DFT (PBEsol) gives the epsilon-Au3In(1 0 0) surface (film 9.4 angstroms in thickness) a mean NN distance of 2.896 Å, an extent of the slab's atomic coordinates along the surface normal of 7.446 Å and a minimum interatomic distance of 2.881 Å.
DFT (PBEsol) gives a neutral silver-on-cadmium antisite defect (AgCd) in Ag3Cd (P63/mmc) (silver-rich, 24 atoms/cell) a formation energy E_f of 0.0 eV.
SevenNet-l3i5 (machine-learned potential) predicts that the TiNbO4(0 1 0) surface (Cmmm) (film 10.2 angstroms in thickness) has a surface energy of 0.6 J/m².
DFT (PBE) predicts that the LiBC(11-20) surface (P63/mmc) (film 5.5 angstroms in thickness) has an electron affinity χ of 3.4 eV.